DFT results

rev-vdW-DF2 predicts that pyrrole adsorbed on Ir(111), with a quarter layer of O in fcc hollows (2×2) (coverage 0.98 per nm², intact) (remark: a bond of the surface opens) has a length of the shortest adsorbate-to-surface C-O bond of 1.35 Å.